BEEF-vdW on rev-vdW-DF2 geometries predicts that an ordered monolayer of the carboxylic acid C12H24O2 (R-COOH → RCOO* + H*, R = undecyl, H* on a surface anion) on bare AlN(10-10) (2.59 molecules per nm², 2 per cell) (remark: not checked against measurements) has a grafting energy per molecule from the vapour onto the ungrafted surface (favourable when negative) of -5.03 eV.
RPBE at r2SCAN's lattice predicts that Si substituting for Hf neighboring Nb substituting for Hf in monoclinic hafnium dioxide (charge 0, C1 symmetry, local vibrational mode: the 2nd highest of 2, mainly a stretch of O-Si) (remark: its lab check passed, but had no case like this; may lie within the host's longitudinal optical band) has a wave number within the harmonic approximation of 838 1/cm.
one-shot HSE06 on r2SCAN+rVV10 orbitals and geometries predicts that a free-standing (0001) film of 7 cation layers cut from wurtzite (P63mc) GaN (2×2 cell, with 3 × (OH⁻ added on the positive face and H⁺ added on the negative face), doped with 1 Sc for Ga per 35 Å² cell, dopants in the middle layers) (remark: not checked against measurements) has a solution energy (taking up rock-salt ScN and giving off wurtzite GaN) of 1.160 eV per Sc.
r2SCAN ΔSCF on r2SCAN+rVV10 geometries gives an N atom (bonded to 2 H and C, and to Si of the surface; donating an H bond to O) of intact adsorbed (3-aminopropyl)triethoxysilane on dehydrated amorphous SiO2 surface exposing strained silicon atoms and bearing 1.4 free OH groups per square nanometer (coverage 0.69 per nm²) (remark: not checked against measurements; one small patch, and a learned potential made the glass; the surface is metastable, as it has a lower form) a core-level N 1s binding-energy shift (relative to N bonded to 2 H and C in gaseous APTES) of 2.39 eV, an initial-state part of the N 1s shift (relative to N bonded to 2 H and C in gaseous APTES) of 3.51 eV and a final-state (screening) part of the N 1s shift (relative to N bonded to 2 H and C in gaseous APTES) of -1.12 eV.
PBEsol + Landauer transport gives the (11-27) twin boundary in WC-type TaN (remark: the same calculation in r2SCAN missed its lab check on pure metals' clean boundaries; sensitive to the cell, as the crystal has few channels) a specific resistance of 52.6 fΩ m², a mean electron reflection probability of 63.5 % and a Landauer conductance divided by cross-sectional area of 0.01208 ×10¹⁵ S/m².
harmonic transition-state theory on optB88-vdW//rev-vdW-DF2 predicts that hydrogenation of the surface acac ligand to Hacac* by H2O2*, leaving OOH*, on Co(0001) (Hacac: acetylacetone (enol), acac: acetylacetonate) (remark: the same calculation in rev-vdW-DF2 missed its lab check on barriers; only an estimate, as no saddle converged; a reactant or product has no intact minimum; further bonds break past the saddle) has a log10 of the forward rate coefficient in s⁻¹ per surface site at 200 °C, for unit coverages of the reactants of 5.5, a log10 of the forward rate coefficient in s⁻¹ per surface site at 300 °C, for unit coverages of the reactants of 6.5 and a log10 of the forward rate coefficient in s⁻¹ per surface site at 400 °C, for unit coverages of the reactants of 7.3.
rev-vdW-DF2 predicts that (CH3)2NNH2 on NH-precovered Ir(111) (7.8 NH/nm²) (1.03 nm² cell) (remark: this method missed its lab check on clean surfaces; the layer has a lower arrangement that the search missed; it binds differently on the clean surface) has a change in adsorption energy relative to the clean surface (positive = weaker binding) of 1.08 eV.
HSE06 (relaxed in HSE06) + transition-state theory with r2SCAN prefactors predicts that H at an interstitial site in amorphous In-Mg oxide (In:Mg = 5:1 at. ratio) (145-atom sample no. 2) (remark: a learned potential made the glass; the activation energy is too high, to judge by measurements on In-Ga-Zn oxides) has an Arrhenius activation energy of the defect diffusivity (q = +1, 100–400 °C) of 1.49 eV and a log10 of the frequency factor D0 for diffusion in cm²/s, charge +1, 100–400 °C of -0.8.
r2SCAN gives N substituting for O neighboring Al substituting for Hf in ordered Hf0.5Zr0.5O2 (Pc) (polar orthorhombic phase, Hf and Zr in alternate (001) planes, charge +1, at a 3-fold site of O, C1 symmetry, atom: the defect's Al, with 4 O and 1 N as neighbours) an Einstein wavenumber ν̃_E in the stiffest direction with the remaining atoms held fixed of 530 1/cm, an Einstein wavenumber along the intermediate principal axis (all other atoms fixed) of 421 1/cm and a lowest vibrational wavenumber from the single-atom partial Hessian (all other atoms frozen) of 314 1/cm.
rev-vdW-DF2//r2SCAN+rVV10 gives the etch step (*Si)GeCl3 + Cl(g) → *Si• + GeCl4(g) (Cl• breaking the last Ge-Si back bond, from the Ge side) on Si(111) covered by 1 ML H (one per top Si atom) (1.15 nm² cell) (remark: r2SCAN+rVV10 missed its lab check on barriers; semilocal DFT tends to lower or remove radicals' barriers) an E_act relative to an intermediate state of 0.17 eV.
HISS + one-dimensional multiphonon theory with HSE06 coupling predicts that a substitutional Cl atom in cubic carbon (C) (Fd-3m) (net spin 2 μB at charge -1 and 1 μB at charge -2) (remark: such values missed their lab check badly, and real capture can be far faster) has an electron capture cross-section σn at 300 K via direct multiphonon emission, defect charge q = -1 before capture of 8.4e-19 cm².
B3LYP-D4/C-PCM with no outer waters gives the Hf(C2H5O2)(OH)5²⁻ ion in water solution (octahedral, singlet, ligand bound by 1 alcohol O, protonated at alcohol O; ligand, in any protonation state: ethylene glycol) a highest harmonic frequency of 3836 1/cm.
r2SCAN+rVV10 predicts that the band of the N-C stretch of CH2 bonded to C and N (mixed with the N-C stretch of CH3 bonded to N; the highest in wavenumber of 4 such; one mode per cell) at the reacting site after the step Hf(NEtMe)4 → Hf(NEtMe)3* + NEtMe* on bare β-Si3N4(0001) (1.5 nm² cell) (remark: not checked against measurements; the product may have lower forms) has an infrared intensity per cell for polarization perpendicular to the surface of 0.0 km/mol.
rev-vdW-DF2//r2SCAN+rVV10 gives the reaction AsH3(g) + Cl* → AsH2* + HCl(g) (exchange with a surface group; the molecule's H atom bonds to the surface group's Cl atom, and the rest of the molecule stays on the surface) at a surface In atom on otherwise clean InSb(110) surface (a neighbouring Sb bears H, 1.80 nm² cell) (remark: not checked against measurements; a higher saddle may lie on the way; the barrier may be largely the molecule's release from another site) a transition-state energy relative to the adsorbed state of 1.72 eV, a saddle-point energy relative to the separated reactants of 1.19 eV and a backward barrier from the adsorbed products of 0.86 eV.
r2SCAN + T-matrix and Boltzmann transport predicts that Y on Ga's site in ZnInGaO4 (R3m) (ordered model, neutral, 1e20 defects/cm³) (remark: this method missed its lab check; the real, disordered material conducts heat much less well) has a mean phonon-defect scattering rate τ⁻¹ at 2 THz from the force-constant perturbation VK alone of 3.9 ns⁻¹.
PBEsol on HSE06 geometries gives an O vacancy (charge +2; 3.7 Å into the amorphous Al2O3 from the interface; nearest its centre are Al at 1.7 Å, O at 2.0 Å and O at 2.0 Å) in a stack of a-Al2O3/a-SiO2 stack (remark: atoms' shifts narrowly missed their lab check; one small model of the interface; includes a wider rearrangement of the stack) a defect-induced initial-state O 1s binding-energy shift for one atom 2.7 Å from the defect center (lower-valued of 2 site types at that distance) of 0.97 eV, an initial-state O 1s BE shift due to the defect for the atom with the higher of 2 distinct values 2.7 Å from its center of 1.28 eV, an initial-state contribution to the defect-induced O 1s binding-energy shift of an atom 2.8 Å from the defect's center of 0.94 eV, an initial-state contribution to the defect-induced Al 2p binding-energy shift of an atom 2.8 Å from the defect's center of 0.86 eV, a defect-induced initial-state O 1s binding-energy shift for one atom 2.9 Å from the defect center (lower-valued of 2 site types at that distance) of 0.48 eV and an initial-state O 1s BE shift due to the defect for the atom with the higher of 2 distinct values 2.9 Å from its center of 0.55 eV.
r2SCAN+rVV10 predicts that the reaction Sr-O + HF → Sr-F + H-O of one molecule with one Sr-O bond in vitreous SrTiO3 (at one 2.65 Å bond picked as typical, with the attacked Sr bonded to 7 O, and the leaving O to 1 Ti and 3 Sr at angles of 101°, 116° and 125° to the bond) (remark: a learned potential made the glass; other bonds change too; the molecule falls apart with no barrier) has a zero-point contribution to the energy of reaction (referenced to the isolated molecule and pristine glass) of 0.11 eV.
r2SCAN+rVV10 predicts that one CO2 molecule on suspended single-layer hexagonal BN containing an 16-atom vacancy of four rings fused as in pyrene, with 10 edge atoms each passivated by a single H (the relaxed defect's two sides differ, and one is called the upper) (remark: r2SCAN+rVV10 missed its lab check on the few such cases measured) has an adsorption energy in the physisorption well on the upper side, negative if bound of -0.235 eV and a permeation barrier measured from the upper-side physisorbed state of 0.067 eV.
PBEsol on HSE06 geometries predicts that Mn substituting for Si in zincblende Si0.5Ge0.5 (F-43m) (an ordered alloy, charge -1, spin 2, about Cs symmetry, nucleus: Ge with 3 Si at 2.36 to 2.40 Å and 1 Mn at 2.47 Å, 2.47 Å from the atom with the most spin, mean of 2 alike) (remark: may be spin-contaminated; the isotropic part lacks core polarization) has an isotropic ⁷³Ge hyperfine constant of 6.67 MHz and a ⁷³Ge axial hyperfine parameter b (defined by A∥ = a + 2b) of 0.34 MHz.
r2SCAN gives the 13 O atoms (those within 4 Å of the defect) at interstitial H (charge -1; as H on metal; nearest metals Zn at 1.7 Å, In at 1.8 Å, In at 2.6 Å, In at 3.3 Å and Ga at 3.7 Å) in a-In–Ga–Zn–O with cation ratio In:Ga:Zn = 3:2:1 (remark: not checked against measurements; a learned potential made the glass; usually not the lowest form at this charge; without the cell's charged background, about 0.2 eV higher per unit of positive charge) a mean O 1s binding energy shift in the initial-state approximation, relative to the same atoms without the defect of -0.13 eV.
harmonic transition-state theory on rev-vdW-DF2 predicts that SiCl4* dissociation to SiCl3* and Cl* on the Ni/Si-terminated NiSi(111) surface at a preadsorbed CH2CHCH2 coverage of 1.7 nm⁻² (1.16 nm² cell) (remark: this method missed its lab check on clean surfaces' barriers; DFT didn't follow the whole path; may be too fast, as any rise to the separated fragments isn't counted) has a log10 of the rate constant of the forward reaction in s⁻¹ at 200 °C of 7.7, a log10 of the rate constant of the forward reaction in s⁻¹ at 300 °C of 8.5, a log10 of the rate constant of the forward reaction in s⁻¹ at 400 °C of 9.1 and a log10(reaction probability per collision from the gas) at 300 °C, site blocking by the layer ignored of -3.5.
r2SCAN+rVV10 predicts that hydroxylated monoclinic ZrO2(001), with 7.5 bridging OH per nm², after replacing 0.9 OH per nm² by Br (1.07 nm² cell) (remark: from a provisional projection) has an arithmetic mean of the Br-Zr ICOHP over added Br atoms bonded to 2 Zr of -2.36 eV and an avg. Br-Zr bond order from ICOBI, added Br on 2 Zr of 0.43.
harmonic transition-state theory on rev-vdW-DF2 gives the reaction Ti(cyclo[CCHCHCHCH])(Cp)* → Ti(Cp)* + cyclo[CCHCHCHCH]* on Si-terminated TiSi(210) (axes b < c < a) (remark: this method missed its lab check on barriers; an adsorbate's ring lies on the surface, and has nearly left its metal) a log10 of the rate constant of the forward reaction in s⁻¹ at 200 °C of 8.2, a log10 of the rate constant of the forward reaction in s⁻¹ at 300 °C of 9.0 and a log10 of the rate constant of the forward reaction in s⁻¹ at 400 °C of 9.5.
HSE06 at r2SCAN's lattice gives Si substituting for Ga neighboring N substituting for O in monoclinic gallia (charge 0, at a 4-fold site of O and a 4-fold site of Ga, Cs symmetry, local vibrational mode: the 3rd highest of 4) (remark: its lab check passed, but had no case like this; may lie within the host's longitudinal optical band) a wave number within the harmonic approximation of 837 1/cm.
r2SCAN+rVV10 gives a free-standing 1H-MoS2 monolayer with one top-face S monovacancy and a single Cl atom on the sheet (remark: bonds of the sheet break open; new bonds form within the sheet; the guest pulls one of the sheet's atoms from its place; the atom probably desorbs more easily than it passes) a zero-point correction to the barrier to pass through the sheet from where it lands (from above) of 0.00 eV.
ωB97M-V/SMD//B3LYP-D4 predicts that the first intermediate in the aqueous oxidation of the Ge-Si bond of Ge(SiH3)F2-SiH3 (a cluster model of SiGe) by HO2⁻ (3 further explicit waters, etchant at 1 mol/L, multistep oxidation; at this point: adduct) has a Wiberg bond order of the new Ge–O bond of 0.26.
LDA predicts that polar orthorhombic (Pca21) ZrO2 with Ga on 6.25% of the cation sites and compensating vacancies on 1.56% of the O sites (clamped to the polar phase's (001) plane at +1% biaxial strain, in its own lowest orientation, one quasi-random Zr30Ga2O63 cell) (remark: not checked against measurements) has a minimum pseudocubic lattice parameter of 4.977 angstrom, an intermediate pseudocubic lattice parameter of 5.057 angstrom and a longest pseudocubic lattice constant of 5.249 angstrom.
LC-ωPBE-D3(BJ)/SMD//B3LYP-D4 gives the aqueous ScF2(H2O)-NHSc(OH)2(H2O) + HCl reaction (Sc–N cleavage, ScN cluster model) (3 further explicit waters, etchant at 1 mol/L, its parts already together, a path on which the metal first binds the new group) (remark: this method missed its lab check; the metal has fewer neighbors than in many solids, so may react far more easily than its film; the metal may hold too few waters; ωB97M-V's barriers on metals are below measured ones; forms with a further bridge, which can be much lower, were left out) a Gibbs energy of activation at 25 °C taken as the largest increase from the reactants or any preceding minimum of 55.8 kJ/mol and a decadic logarithm of the Eyring–Polanyi rate per bond in s⁻¹ at 25 °C with the pre-formed etchant complex at 1 mol dm⁻³ of 3.0.
binary-encounter-Bethe (BEB) theory on G0W0 levels//ωB97X-D3(BJ) gives gaseous ZnCl(NiPr2) (name: chloro(diisopropylamido)zinc) (remark: this method missed its lab check) a σ_max (total electron-impact ionization) of 25.6 Å².
binary-encounter-Bethe (BEB) theory on G0W0 levels//ωB97X-D3(BJ) gives gaseous Zr(NH2)4 (name: tetraamidozirconium) (remark: not checked against measurements) a σ_max (total electron-impact ionization) of 17.2 Å² and an energy of the electron-impact ionisation cross-section maximum of 74 eV.
r2SCAN predicts that cubic cobalt monoaluminide (CoAl) (Pm-3m) (under a constant hydrostatic pressure of 8 GPa, in shear on (110) along [001], other stresses relaxed, stress and strain counted from the hydrostatic state) (remark: run without spin, though a magnetic state lies lower at the highest stress) has a shortest interatomic distance d(Co–Al) at the highest stress for pairs that were neighbours before straining of 2.27 angstrom, a length of the longest original Co–Al bond at the stress maximum of 2.86 angstrom, a minimum Co–Co distance at maximum stress among atoms that are neighbors in the unstrained crystal of 2.74 angstrom, a length of the longest original Co–Co bond at the stress maximum of 2.93 angstrom, a minimum Al–Al distance at maximum stress among atoms that are neighbors in the unstrained crystal of 2.74 angstrom and a length of the longest original Al–Al bond at the stress maximum of 2.93 angstrom.
RPBE on rescaled r2SCAN geometries gives interstitial O paired with Ta substituting for Nb in cubic columbium (Nb) (Im-3m) (108-site supercell, 2.04 Å apart, sharing 4 host neighbours, O beside 5 Nb) (remark: not checked against measurements) a binding energy of the complex (positive if association is favoured) of -0.034 eV.